Crystal  Space group  System  Method  Result
(01-15) Zr2Ru3Sb2 surface  R3m  Ru termination above Zr and Ru, from the bulk band edges  r²SCAN  ionization potential 3.87 eV
RbOs2O6  Fd-3m  -  r²SCAN  states at Fermi level with spin-orbit coupling 0.33 per eV per atom; cohesive energy with spin-orbit coupling 5.06 eV/atom
CdBeTe2  Pmc21  (010) surface, ending in Cd over Te, from the bulk band edges  HSE06  electron affinity 3.00 eV
(10-1) YWN3 surface  P21/m  N termination above Y, from the bulk band edges  r²SCAN  ionization potential 4.85 eV